{"formula": "delafossite CuScO2", "sg": "R-3m", "case": "arsenic incorporated on the copper sublattice (As(Cu)), site fraction 1/7", "xc": "PBEsol", "remark": "doubtful: differences from other cells or methods may come from unequal k-meshes, smearings or other settings", "largest local magnetic moment (spin contribution) [μB]": 0.282}
{"formula": "Al2Cu3Pt2", "sg": "R3m", "case": "neutral aluminum monovacancy (V(Al)) (next to 6 Al, 3 Cu and 3 Pt), 28-site supercell", "xc": "r²SCAN", "average nearest-neighbor outward relaxation at the defect site [Å]": -0.001, "maximum atomic displacement in the host lattice [Å]": 0.061}
{"formula": "InIrO4", "sg": "P2/c", "case": "neutral iridium monovacancy (V(Ir)), 24-site supercell", "xc": "vdW-DF2", "density of electronic states g(E) within roughly 0.4 eV on either side of the Fermi level [states/eV per atom]": 0.690}
{"formula": "In2Zn2O5", "sg": "R3m", "case": "(11-20) facet, 6.9 Å thick film", "xc": "HSE06", "theoretical band gap [eV]": 2.41, "lab value": "In2Zn2O5 (phase not stated): band gap = 2.9 eV (3.6e+20 carriers per cm³)"}
{"formula": "AlNiSc2", "case": "(110)-oriented film, about 9 Å thick, with magnesium in place of the outermost aluminum", "xc": "HSE06", "theoretical band gap [eV]": 0.00}
{"formula": "LuAlNb2O8", "sg": "P1", "xc": "PBEsol", "remark": "doubtful: it relaxed to a cell whose proportions differ from the given one's by over 8%", "theoretical width of the largest electronic gap close to EF [eV]": 3.151, "theoretical energy of the lowest unoccupied state relative to the highest occupied state [eV]": 3.151}
{"formula": "NiCuAl2", "sg": "R3m", "case": "(11-20) surface, 5.5 Å film", "xc": "MACE-MPA-0 (machine-learned potential)", "specific surface energy [J/m²]": 1.25}
{"formula": "AgCoRu2", "sg": "P3m1", "xc": "AM05", "magnetic moment per atom [Bohr magnetons per atom]": 0.34}